When Mo(C₆H₆)₂ adsorbed on Si-terminated t-MoSi₂(112) is calculated with rev-vdW-DF2, the maximum Mo-C bond length within the adsorbate is 2.36 Å and the maximum C–C bond distance in the adsorbate is 1.43 Å.